When CuOSY [R-3m] is calculated with SevenNet-l3i5 (machine-learned potential), the G_VRH is 46.12 GPa, the Hill Young's modulus E_H is 122.4 GPa, the C11 is 179.8 GPa, the C12 is 96.42 GPa, the C13 is 77.72 GPa and the C33 is 196.6 GPa. We ran PBEsol on InAlBi2 [I-42d] and found that its G_VRH is 18.16 GPa, its Hill Young's modulus E_H is 47.20 GPa, its C11 is 55.40 GPa, its C12 is 30.91 GPa, its C13 is 31.17 GPa and its C33 is 55.56 GPa.